Computed values

Calculations on Na2RhO3 [#12] (u: 8.0, double counting: following, kelvin: 600) with PBEsol+DMFT at 600 K with U = 8 eV, paramagnetic yield a band gap of the paramagnetic state from DMFT of 0.0 eV, a m*/m_band (DMFT) of 2.1, a coefficient of the T-linear electronic heat capacity per formula unit in DMFT of 34.6 mJ/(mol K²), a largest screened local moment along one axis from paramagnetic DMFT of 0.6 Bohr magnetons and a largest instantaneous local magnetic moment along one axis from DMFT of 1.40 Bohr magnetons.

With r²SCAN+U, we obtain for Rb3CoCl5 [I4/mcm] (remark: the magnetic order is undecided) a magnetization M of 0.3 μ_B/atom.

Calculations on CsCu4Se3 [#123] with r²SCAN yield a density ρ of 6.14 g/cm³, a formation energy ΔE_cp relative to the most competing phases of 11 meV atom⁻¹, a crystal binding energy relative to isolated atoms of 3.44 eV/atom and a DOS(E_F) of 0.45 per eV per atom.

With GGA-PBE, we obtain for Rb3BiBr6 [P21/c] a formation energy per atom of -1.4 eV/atom.

With r²SCAN+rVV10, we obtain for Ni6GeBi3S4 [Cm] a density ρ of 8.19 g/cm³, a crystal binding energy relative to isolated atoms of 4.16 eV/atom and a DOS(E_F) of 0.331 per eV per atom.

Calculations on inverse spinel CoFe2O4 [#91] with HSE yield a calculated energy gap of 2.9 eV.

With r²SCAN+U, we obtain for MoSbO4 [#109] a largest altermagnetic splitting between spin-up and spin-down bands of 0.47 eV, a mean altermagnetic spin-splitting energy ⟨ΔE⟩ of 0.076 eV and an E(lowest non-altermagnetic order) − E(lowest altermagnetic order) of 16.4 meV per magnetic atom.

With PBE+D3, we obtain for (SF3)(AsF6) [#173] a calculated energy gap of 5.0 eV.

With r²SCAN+U, we obtain for MgFeF6 [#14] (remark: the magnetic order is undecided) a maximum atomic magnetic moment μ_max of 3.31 Bohr magnetons, a μ_0M_s of 0.00 T and a FM stabilisation energy against the most favourable competing order of -1 meV per magnetic atom.

With r²SCAN, we obtain for Lu2ThPd2 [R-3] a V/N of 24 Å³/atom.

Calculations on LiBeH3 [#167] with r²SCAN yield a magnetization M of 0.0 μ_B/atom.

With r²SCAN, we obtain for Cu3Ga4AlO12 [#146] a V/N of 9 Å³/atom.

Calculations on RhMoF6 [#225] with r²SCAN yield a magnetization M of 0.1 μ_B/atom.

With r²SCAN+U, we obtain for Mg2CoO3 [#71] (gap: HSE06, wavelength: 400, thickness: 500) a calculated Kane energy E_P of the lowest direct interband transition of 0.05 eV.

Calculations on LiLu2AuO4 [#160] with HSE yield a formation energy per atom of -2.6 eV/atom.

Calculations on TaOs2 [#62] with GGA-PBE yield a magnetization M of 0.0 μ_B/atom.

Calculations on NaInSe2 [#166] with r²SCAN yield a reaction energy for loss of selenium as a solid of 1.14 eV/atom and a mass of selenium liberated in step 1 relative to initial sample mass of 13.4 %.

Calculations on BeCO3 [#152] with HSE yield a V/N of 9 Å³/atom.

Calculations on Ca2MnGe2 [#127] with GGA-PBE yield a maximum atomic magnetic moment μ_max of 3.52 Bohr magnetons, a μ_0M_s of 0.00 T, a Fermi-level spin polarization magnitude of 0.0 % and a FM stabilisation energy against the most favourable competing order of -57 meV per magnetic atom.

With HSE, we obtain for Na2CuTaSe4 [#70] a magnetization M of 0.0 μ_B/atom.

With RPBE, we obtain for Li4Pd [#87] (compare: elements) a V_0 (RPBE) of 16.26 Å³/atom and a RPBE enthalpy of formation ΔH_f at 0 K of -0.246 eV/atom.

Calculations on DyNi4B4 [#166] with GGA-PBE yield a bulk modulus B_0 of 208 GPa.

Calculations on LuHfTaO6 [#7] with r²SCAN yield a static k value of 21.

With GGA-PBE, we obtain for Ce2Ir6Ge [#166] a density ρ of 15.43 g/cm³, a formation energy ΔE_cp relative to the most competing phases of 56 meV atom⁻¹, a crystal binding energy relative to isolated atoms of 6.84 eV/atom and a DOS(E_F) of 1.43 per eV per atom.